DFT results

Q: What does r²SCAN+rVV10 give for FeC<sub>6</sub>H<sub>2</sub>O<sub>4</sub>N<sub>2</sub>·2H<sub>2</sub>O in P-1, #2?
A: The O a-axis RMS displacement at 298 K is 0.143 Å, the root mean square displacement (RMSD) of O along the crystallographic b axis at 298 K is 0.129 Å, the rms vibrational amplitude of oxygen in the c direction at 298 K is 0.125 Å, the N a-axis RMS displacement at 298 K is 0.125 Å, the root mean square displacement (RMSD) of N along the crystallographic b axis at 298 K is 0.111 Å and the rms vibrational amplitude of nitrogen in the c direction at 298 K is 0.081 Å.

Q: What does r²SCAN+U give for K<sub>2</sub>MnU<sub>3</sub>O<sub>11</sub> in R-3c, #167?
A: The rms vibrational amplitude of oxygen in the c direction at 298 K is 0.102 Å and the square root of the mean-square displacement (MSD) of O along an axis normal to c at 298 K is 0.095 Å.

Q: What does r²SCAN give for SrCaAg2As2 in P-3m1?
A: The rms vibrational amplitude of strontium in the c direction at 298 K is 0.097 Å, the square root of the mean-square displacement (MSD) of Sr along an axis normal to c at 298 K is 0.108 Å, the rms vibrational amplitude of calcium in the c direction at 298 K is 0.101 Å, the square root of the mean-square displacement (MSD) of Ca along an axis normal to c at 298 K is 0.119 Å, the rms vibrational amplitude of silver in the c direction at 298 K is 0.151 Å and the square root of the mean-square displacement (MSD) of Ag along an axis normal to c at 298 K is 0.103 Å.

Q: What does r²SCAN give for PdSeO<sub>3</sub> in Pnma, #62?
A: The O a-axis RMS displacement at 298 K is 0.099 Å, the root mean square displacement (RMSD) of O along the crystallographic b axis at 298 K is 0.095 Å and the rms vibrational amplitude of oxygen in the c direction at 298 K is 0.128 Å.

Q: What does r²SCAN+U give for AgNiAuF6 in P-31c?
A: The rms vibrational amplitude of silver in the c direction at 298 K is 0.109 Å, the square root of the mean-square displacement (MSD) of Ag along an axis normal to c at 298 K is 0.119 Å, the rms vibrational amplitude of nickel in the c direction at 298 K is 0.130 Å, the square root of the mean-square displacement (MSD) of Ni along an axis normal to c at 298 K is 0.103 Å, the rms vibrational amplitude of gold in the c direction at 298 K is 0.130 Å and the square root of the mean-square displacement (MSD) of Au along an axis normal to c at 298 K is 0.100 Å.

Q: What does r²SCAN+rVV10 give for Cs<sub>4</sub>PbCl<sub>6</sub> in R-3c, #167?
A: The rms vibrational amplitude of cesium in the c direction at 298 K is 0.163 Å, the square root of the mean-square displacement (MSD) of Cs along an axis normal to c at 298 K is 0.181 Å, the rms vibrational amplitude of lead in the c direction at 298 K is 0.131 Å, the square root of the mean-square displacement (MSD) of Pb along an axis normal to c at 298 K is 0.142 Å, the rms vibrational amplitude of chlorine in the c direction at 298 K is 0.168 Å and the square root of the mean-square displacement (MSD) of Cl along an axis normal to c at 298 K is 0.175 Å.

Q: What does r²SCAN+rVV10 give for BaSrAs<sub>2</sub> in P-62m, #189?
A: The rms vibrational amplitude of barium in the c direction at 298 K is 0.101 Å, the square root of the mean-square displacement (MSD) of Ba along an axis normal to c at 298 K is 0.102 Å, the rms vibrational amplitude of strontium in the c direction at 298 K is 0.104 Å, the square root of the mean-square displacement (MSD) of Sr along an axis normal to c at 298 K is 0.101 Å, the rms vibrational amplitude of arsenic in the c direction at 298 K is 0.099 Å and the square root of the mean-square displacement (MSD) of As along an axis normal to c at 298 K is 0.110 Å.

Q: What does r²SCAN give for shandite-type Co<sub>3</sub>In<sub>2</sub>S<sub>2</sub>?
A: The rms vibrational amplitude of cobalt in the c direction at 298 K is 0.086 Å, the square root of the mean-square displacement (MSD) of Co along an axis normal to c at 298 K is 0.071 Å, the rms vibrational amplitude of indium in the c direction at 298 K is 0.127 Å, the square root of the mean-square displacement (MSD) of In along an axis normal to c at 298 K is 0.092 Å, the rms vibrational amplitude of sulfur in the c direction at 298 K is 0.071 Å and the square root of the mean-square displacement (MSD) of S along an axis normal to c at 298 K is 0.081 Å.

Q: What does r²SCAN give for Ti<sub>5</sub>Si<sub>3</sub> in P6<sub>3</sub>/mcm, #193?
A: The rms vibrational amplitude of titanium in the c direction at 298 K is 0.066 Å, the square root of the mean-square displacement (MSD) of Ti along an axis normal to c at 298 K is 0.063 Å, the rms vibrational amplitude of silicon in the c direction at 298 K is 0.080 Å and the square root of the mean-square displacement (MSD) of Si along an axis normal to c at 298 K is 0.062 Å.

Q: What does r²SCAN give for hexagonal NiTe?
A: The rms vibrational amplitude of nickel in the c direction at 298 K is 0.097 Å, the square root of the mean-square displacement (MSD) of Ni along an axis normal to c at 298 K is 0.105 Å, the rms vibrational amplitude of tellurium in the c direction at 298 K is 0.092 Å and the square root of the mean-square displacement (MSD) of Te along an axis normal to c at 298 K is 0.080 Å.

Q: What does r²SCAN give for Ba3ZnB5O10(PO4) in Pmn2_1, no. 31?
A: The Ba a-axis RMS displacement at 298 K is 0.087 Å, the root mean square displacement (RMSD) of Ba along the crystallographic b axis at 298 K is 0.098 Å, the rms vibrational amplitude of barium in the c direction at 298 K is 0.096 Å, the Zn a-axis RMS displacement at 298 K is 0.078 Å, the root mean square displacement (RMSD) of Zn along the crystallographic b axis at 298 K is 0.088 Å and the rms vibrational amplitude of zinc in the c direction at 298 K is 0.093 Å.

Q: What does r²SCAN+U give for FeGaIrO<sub>6</sub> in P-31c, #163?
A: The rms vibrational amplitude of iron in the c direction at 298 K is 0.071 Å, the square root of the mean-square displacement (MSD) of Fe along an axis normal to c at 298 K is 0.069 Å, the rms vibrational amplitude of gallium in the c direction at 298 K is 0.081 Å, the square root of the mean-square displacement (MSD) of Ga along an axis normal to c at 298 K is 0.059 Å, the rms vibrational amplitude of iridium in the c direction at 298 K is 0.059 Å and the square root of the mean-square displacement (MSD) of Ir along an axis normal to c at 298 K is 0.048 Å.

Task: estimate the r²SCAN result for Sm(HCO2)3 in R3m.
Answer: rms vibrational amplitude of oxygen in the c direction at 298 K 0.099 Å and square root of the mean-square displacement (MSD) of O along an axis normal to c at 298 K 0.117 Å

Task: estimate the r²SCAN result for Li<sub>3</sub>LaY<sub>2</sub>Se<sub>6</sub> in C2/m, #12.
Answer: Y a-axis RMS displacement at 298 K 0.092 Å, root mean square displacement (RMSD) of Y along the crystallographic b axis at 298 K 0.090 Å, rms vibrational amplitude of yttrium in the c direction at 298 K 0.113 Å, Se a-axis RMS displacement at 298 K 0.103 Å, root mean square displacement (RMSD) of Se along the crystallographic b axis at 298 K 0.102 Å and rms vibrational amplitude of selenium in the c direction at 298 K 0.104 Å

Task: estimate the r²SCAN result for Ga<sub>4</sub>CO<sub>4</sub> in Cmc2<sub>1</sub>, #36.
Answer: O a-axis RMS displacement at 298 K 0.078 Å, root mean square displacement (RMSD) of O along the crystallographic b axis at 298 K 0.096 Å and rms vibrational amplitude of oxygen in the c direction at 298 K 0.091 Å

Task: estimate the r²SCAN+rVV10 result for Sr2ZnBiSb in Cmc21.
Answer: Sr a-axis RMS displacement at 298 K 0.110 Å, root mean square displacement (RMSD) of Sr along the crystallographic b axis at 298 K 0.125 Å, rms vibrational amplitude of strontium in the c direction at 298 K 0.155 Å, Zn a-axis RMS displacement at 298 K 0.110 Å, root mean square displacement (RMSD) of Zn along the crystallographic b axis at 298 K 0.136 Å and rms vibrational amplitude of zinc in the c direction at 298 K 0.142 Å

Task: estimate the r²SCAN result for CsNaGa2H8 in R-3.
Answer: rms vibrational amplitude of cesium in the c direction at 298 K 0.206 Å, square root of the mean-square displacement (MSD) of Cs along an axis normal to c at 298 K 0.183 Å, rms vibrational amplitude of sodium in the c direction at 298 K 0.194 Å, square root of the mean-square displacement (MSD) of Na along an axis normal to c at 298 K 0.208 Å, rms vibrational amplitude of gallium in the c direction at 298 K 0.192 Å and square root of the mean-square displacement (MSD) of Ga along an axis normal to c at 298 K 0.182 Å

Task: estimate the r²SCAN+rVV10 result for Ag<sub>2</sub>MgSnSe<sub>4</sub> in I-4, #82.
Answer: rms vibrational amplitude of silver in the c direction at 298 K 0.211 Å, square root of the mean-square displacement (MSD) of Ag along an axis normal to c at 298 K 0.216 Å, rms vibrational amplitude of magnesium in the c direction at 298 K 0.146 Å, square root of the mean-square displacement (MSD) of Mg along an axis normal to c at 298 K 0.153 Å, rms vibrational amplitude of tin in the c direction at 298 K 0.125 Å and square root of the mean-square displacement (MSD) of Sn along an axis normal to c at 298 K 0.126 Å

Task: estimate the r²SCAN result for CuZn2F8 in C2/m.
Answer: F a-axis RMS displacement at 298 K 0.117 Å, root mean square displacement (RMSD) of F along the crystallographic b axis at 298 K 0.113 Å and rms vibrational amplitude of fluorine in the c direction at 298 K 0.122 Å

Task: estimate the r²SCAN+rVV10 result for wurtzite InSb.
Answer: rms vibrational amplitude of indium in the c direction at 298 K 0.124 Å, square root of the mean-square displacement (MSD) of In along an axis normal to c at 298 K 0.129 Å, rms vibrational amplitude of antimony in the c direction at 298 K 0.112 Å and square root of the mean-square displacement (MSD) of Sb along an axis normal to c at 298 K 0.120 Å

Task: estimate the r²SCAN+rVV10 result for Bi2Sb2S3 in R-3m.
Answer: rms vibrational amplitude of bismuth in the c direction at 298 K 0.123 Å, square root of the mean-square displacement (MSD) of Bi along an axis normal to c at 298 K 0.106 Å, rms vibrational amplitude of antimony in the c direction at 298 K 0.149 Å, square root of the mean-square displacement (MSD) of Sb along an axis normal to c at 298 K 0.109 Å, rms vibrational amplitude of sulfur in the c direction at 298 K 0.117 Å and square root of the mean-square displacement (MSD) of S along an axis normal to c at 298 K 0.114 Å

Q: What does r²SCAN give for NaSr<sub>3</sub>RhO<sub>6</sub> in R-3c, #167?
A: The rms vibrational amplitude of oxygen in the c direction at 298 K is 0.081 Å and the square root of the mean-square displacement (MSD) of O along an axis normal to c at 298 K is 0.086 Å.

Task: estimate the r²SCAN+U result for MgCoO<sub>2</sub> in P2<sub>1</sub>/m, #11.
Answer: Mg a-axis RMS displacement at 298 K 0.066 Å, root mean square displacement (RMSD) of Mg along the crystallographic b axis at 298 K 0.065 Å, rms vibrational amplitude of magnesium in the c direction at 298 K 0.065 Å, Co a-axis RMS displacement at 298 K 0.065 Å, root mean square displacement (RMSD) of Co along the crystallographic b axis at 298 K 0.063 Å and rms vibrational amplitude of cobalt in the c direction at 298 K 0.063 Å

Task: estimate the r²SCAN result for La2CuP2O in C2/m.
Answer: P a-axis RMS displacement at 298 K 0.079 Å, root mean square displacement (RMSD) of P along the crystallographic b axis at 298 K 0.090 Å, rms vibrational amplitude of phosphorus in the c direction at 298 K 0.080 Å, O a-axis RMS displacement at 298 K 0.092 Å, root mean square displacement (RMSD) of O along the crystallographic b axis at 298 K 0.081 Å and rms vibrational amplitude of oxygen in the c direction at 298 K 0.084 Å